First-principles data

DFT-PBE run on Li2AgSn (Fm-3m), (110) surface, 6.9 Å film finished: density of states within about 0.2 eV of the Fermi level = 0.413 states/eV per atom
r2SCAN+rVV10 run on Pt2GeSi (P21/c), (001)-oriented surface, film thickness 3.7 Å finished: work function = 5.1 eV
DFT-PBEsol run on Ti2N2O (Cmc21), (110)-oriented surface, film thickness 5.1 Å finished: ionization energy = 4.9 eV
DFT-r2SCAN run on Sn3GeO8 (Cmmm), Sb at the Sn position (site 2 of 2), site fraction 1/6 (remark: doubtful: it includes the strain energy of another functional's geometry) finished: substitution energy = 1.9 eV